First-principles data

thermal ALD recipe for PtSi (pulse order: Pt(CH3)2(CO)2, SiHCl3, H2) on PtSi(011) with Si surface termination (b < a < c cell), doses: 10 Pa for 2 s then 100 Pa for 10 s then 100 Pa for 10 s, with 5 s purges / a mean-field microkinetic model on RPBE//rev-vdW-DF2 (worse than guessing on published processes) (remark: this model missed its lab check; growth from the precursor alone may be false; the model has no sink for the precursor's carbon, so any that stays limits growth; saturation is unsure, as dense layers rebuild the surface; unlimited, CVD-like growth from an endless supply of gas, off the film's composition, with solid C favoured) / net GPC (Pt, 400 °C) 1.6 atoms/nm² / net GPC (Si, 400 °C) 0.037 atoms/nm²